Computed values

r2SCAN+rVV10 predicts that the etch step H(g) → H (on the site's neighbour Si), with none of the surface's bonds parted (the first reaction of H• near the Si-Si back bond of (*O)(*Si)(*SiH)SiH; O inserted in one of its back bonds) on (100) silicon with a 2×1 dimer reconstruction and every dimer atom singly H-terminated (in-plane cell area of 1.18 nm²) has a zero-point energy correction to the reaction energy relative to the separated reactants of 0.15 eV.

r2SCAN+rVV10 predicts that the etch step (*Ge)(*Si)SiH2 + H(g) → (*Si)SiH3 + *Ge• (H• breaking the Si-Ge back bond, from the Si side; once the site has reacted with 1 H2) on Si0.5Ge0.5(100)-(2×1) surface, each dimer atom capped by one H (initial bonded neighbors of one Si at the site: H 1.49 Å, H 1.49 Å, Si 2.35 Å, Ge 2.39 Å, 1.22 nm² slab cell) (remark: one random arrangement of the alloy) has a ZPE correction to the reaction energy (separated reactants → product) of 0.20 eV.